DFT results

HSE06 predicts that Mg2Zn3S2Te3 (R3m) has an a of 4.213 Å, a unit-cell edge length c of 52.04 Å, a density of 4.307 g/cm^3, an average distance from each atom to its closest neighbor of 2.502 Å, a shortest S–X distance (X in the first shell) of 2.345 Å and a longest center-to-vertex distance in the S coordination polyhedron of 2.521 Å.

TM gives Cd5Cu (P4/mmm) a density of electronic states g(E) within roughly 0.2 eV on either side of the Fermi level of 0.353 states/eV per atom.

LAK predicts that Co7Sn (Fm-3m) (under uniaxial strain of +1.6% in the [110] direction) (remark: doubtful) has a cell volume per atom of 13 Å^3/atom.

PBEsol gives Ge2HgMgP4 (I-4) (under uniaxial strain of -2.4% in the [001] direction) a cell volume per atom of 22 Å^3/atom.

HSE06 predicts that AgLaSe3Sr (C2/m) (under biaxial strain of +1.5% in the (010) plane) has a cell volume per atom of 29 Å^3/atom.

HSE06+D3 gives HfS4Sn (C2/m) (biaxially strained by +3% in the (100) plane, cell otherwise fixed) a calculated energy band gap of 1.0 eV.

PET-OMat-S (machine-learned potential) gives Co5PdAl6 (Cmmm) (+1% uniaxial strain along [010]) a cell volume per atom of 12 Å^3/atom.

LDA gives Hg2MgSe5Zn2 (C222_1) (remark: doubtful: it includes the strain energy of another functional's geometry) a formation energy per atom of -0.6 eV per atom.